Calculated properties

Q: What does r²SCAN give for Ru self-diffusion along the (11-24)[1-100] symmetric tilt grain boundary in hcp Ru (remark: this method missed its lab check)?
A: The migration barrier of the Ru vacancy (along [1-100]) is 1.63 eV, the migration barrier of the Ru vacancy (along [22-4-3]) is 1.34 eV, the migration barrier of the Ru self-interstitial (along [1-100]) is 1.98 eV and the migration barrier of the Ru self-interstitial (along [22-4-3]) is 1.37 eV.